| Compound | Method | Remark | Electronic reaction energy [eV] | Reaction free energy with each gas at 1 bar (200 °C) [eV] | Reaction free energy with each gas at 1 bar (300 °C) [eV] | Reaction free energy with each gas at 1 bar (400 °C) [eV] |
|---|---|---|---|---|---|---|
| reaction Ti(CH3)2Cp2(g) + 2 SiH3CH3(g) → TiSi2(s) + 14/3 CH3CCH(g) + 14/3 H2(g) | optB88-vdW//rev-vdW-DF2 | this method missed its lab check, putting depositions too far uphill | 8.80 | 3.74 | 2.83 | 1.91 |